r2SCAN-D4//ωB97X-D3(BJ) gives the gas-phase dissociative ionization e⁻ + Nb(OH)2 → Nb(OH)⁺ + OH + 2 e⁻ (remark: not checked against measurements) a thermochemical threshold energy at 0 K of 12.03 eV.
LAK on r2SCAN geometries gives an In atom (bonded to 5 O; 3.00 Å from the defect) at interstitial H (charge -1; as a hydroxyl; nearest metals Ga at 2.5 Å, Zn at 2.5 Å, Ga at 2.6 Å, In at 3.0 Å and Zn at 3.4 Å) in a-InGaZnO (In:Ga:Zn = 1:3:2) (remark: such values missed their lab check, which had only other elements; a learned potential made the glass; metals trap two of the electrons, and in HSE06 such forms are almost never as stable as charge +1; the sign means little, as η is near 1) a quadrupole coupling C_Q of ¹¹⁵In of -213 MHz.
transition-state theory with Eckart tunneling on CCSD(T)//ωB97X-D3(BJ) gives the gas-phase protolysis Rh(CH2CHCH2)(CO)2 + N2H4 → Rh(NH2NH)(CO)2 + CH3CHCH2 (remark: the same calculation in ωB97M-V missed its lab check on rates; its basis overbinds saddles with such heavy atoms, so the barrier is probably too low) a log10 of the rate constant in cm³ molecule⁻¹ s⁻¹ (100 °C, high-pressure limit) of -25.0, a log10 of the rate constant in cm³ molecule⁻¹ s⁻¹ (200 °C, high-pressure limit) of -22.8, a log10 of the rate constant in cm³ molecule⁻¹ s⁻¹ (300 °C, high-pressure limit) of -21.4 and a log10 of the rate constant in cm³ molecule⁻¹ s⁻¹ (400 °C, high-pressure limit) of -20.3.
HSE predicts that polar orthorhombic (Pca21) Hf0.5Zr0.5O2 with Ga on 6.25% of the cation sites and Ta on 6.25% of the cation sites (stress-free, one quasi-random Hf14Zr14Ga2Ta2O64 cell, single domain, axis 1 the long one and 3 along the polarization as counted from fluorite) (remark: not checked against measurements) has a piezoelectric constant e33 of -1.62 C/m², a piezoelectric constant e31 of -2.80 C/m², a piezoelectric constant e32 of -1.81 C/m², a piezoelectric constant e15 of -0.49 C/m² and a piezoelectric constant e24 of 0.67 C/m².
ωB97M(2)//ωB97M-V gives the gas-phase reaction AsH2Br → AsH + HBr (remark: not checked against measurements; the products need a change of spin) an activation enthalpy at 298 K (one step) of 238.8 kJ/mol.
RPBE gives a Cu monomer on the bare TiN(111) surface with Ti termination (remark: the same calculation in r2SCAN+rVV10 missed its lab check on barriers; the program warned about an electronic state; the slab's magnetism may be an artefact) a hopping diffusion barrier in the easiest direction of 0.097 eV.
B2GP-PLYP-D3(BJ)//ωB97X-D3(BJ) gives the gas-phase dissociative ionization e⁻ + Ge(OH)(dmap) → Ge(dmap)⁺ + OH + 2 e⁻ (dmap: 1-dimethylamino-2-propoxo) (remark: not checked against measurements) a thermochemical threshold energy at 0 K of 9.55 eV.
detailed balance with unit sticking on optB88-vdW//rev-vdW-DF2 predicts that CH2NH adsorbate on Mo5Si3(110), Si-terminated (remark: the same calculation in rev-vdW-DF2 missed its lab check on binding energies) has a log10 of the desorption rate constant in s⁻¹ (200 °C) of -4.6, a log10 of the desorption rate constant in s⁻¹ (300 °C) of -0.7 and a log10 of the desorption rate constant in s⁻¹ (400 °C) of 2.1.
HISS gives N_O in amorphous In-Ga-Zn-O (In:Ga:Zn = 3:2:1) (remark: a learned potential made the glass; not checked against measurements, and a related check on crystals missed) a standard deviation over sites of the reaction energy of filling the O vacancy (from ½N2, charge 0 when empty and -1 when filled, Fermi level at the conduction band minimum) of 0.51 eV and a standard deviation over sites of the reaction energy of filling the O vacancy (from ½N2, charge +2 when empty and -1 when filled, Fermi level at the conduction band minimum) of 0.67 eV.
harmonic transition-state theory on r2SCAN+rVV10//rev-vdW-DF2 gives the reaction HCl* → Cl* + H* on Si-terminated tetragonal MoSi2(112) precovered with 9.7 N per nm² (1.24 nm² cell) (remark: the same calculation in rev-vdW-DF2 missed its lab check on clean surfaces' barriers; the surface itself rearranges; an adsorbed state may be short-lived; only a state on top of the layer, and a chemisorbed one may have been missed; the layer has a lower arrangement that the search missed; the barrier may be too high, as the path starts above the reactants' lowest state; may include a further rebuilding of the surface) a log10 of the forward rate constant in s⁻¹ (200 °C) of 7.4, a log10 of the forward rate constant in s⁻¹ (300 °C) of 8.4 and a log10 of the forward rate constant in s⁻¹ (400 °C) of 9.1.
harmonic transition-state theory on rev-vdW-DF2 gives SiHCH3* dissociation into CH3* and SiH* on Ru(0001) (remark: this method missed its lab check on barriers; a bond is so stretched that an adsorbate may be little more than its pieces; the barrier may be far too high, as the path may not begin at the reactant's lowest pose) a log10 of the forward rate constant in s⁻¹ (200 °C) of 0.8, a log10 of the forward rate constant in s⁻¹ (300 °C) of 2.8 and a log10 of the forward rate constant in s⁻¹ (400 °C) of 4.2.
GGA-PBEsol gives orthorhombic TiSi2 in Fddd (C54 structure, axes b < a < c, in biaxial tension in (100), equal strains in the plane, free along its normal) a mean in-plane true stress (at 0.8% biaxial strain) of 3.56 GPa, a mean in-plane true stress (at 2% biaxial strain) of 8.35 GPa, a mean in-plane true stress (at 4% biaxial strain) of 14.9 GPa, a mean in-plane true stress (at 6% biaxial strain) of 20.0 GPa and a mean in-plane true stress (at 8% biaxial strain) of 23.7 GPa.
ωB97M-V//ωB97X-D3(BJ) gives the gas-phase DEA pathway of HfF4(NH3) with HfF4⁻ as the ionic fragment and NH3 as the neutral fragment (remark: not checked against measurements) a thermochemical threshold energy at 0 K of 0.65 eV.
ωB97M-V//ωB97X-D3(BJ) predicts that the gas-phase ligand exchange Mo(CH2CHCH2)Cp(CO)2 + Si2H6 → MoHCp(CO)2 + CH2CHCH2SiH2SiH3 (remark: not checked against measurements) has a reaction enthalpy at 298 K of 143.9 kJ/mol, a Gibbs energy of reaction at 100 °C and 1 bar of 125.4 kJ/mol, a Gibbs energy of reaction at 200 °C and 1 bar of 120.9 kJ/mol, a Gibbs energy of reaction at 300 °C and 1 bar of 116.5 kJ/mol and a Gibbs energy of reaction at 400 °C and 1 bar of 112.1 kJ/mol.
rev-vdW-DF2//r2SCAN+rVV10 predicts that the reaction C2H4(g) → C2H4* (addition to dangling bonds; one C atom bonds to the bare site) at a bare C atom on otherwise H-covered diamond(001)-2×1 (adjacent C-H group, surface supercell of 1.01 nm²) (remark: r2SCAN+rVV10 missed its lab check on barriers) has an activation barrier (from the adsorbed state) of 0.08 eV, a transition-state energy (relative to the separated reactants) of -0.09 eV, a reverse barrier of 0.93 eV and an overall barrier (largest rise from any state to a later one) of 0.08 eV.
GGA-PBEsol predicts that the band of the antisymmetric Si-O stretch of O bonded to two Si (one mode per cell) at the reacting site after the step O-H* + SiMe3Cl → O-SiMe2Cl* + CH4 on amorphous SiO2 with 4.1 OH/nm² (in-plane cell area of 1.5 nm²) (remark: one small patch, and a learned potential made the glass; the product may have lower forms) has a mean length of the stretching bonds of 1.625 Å.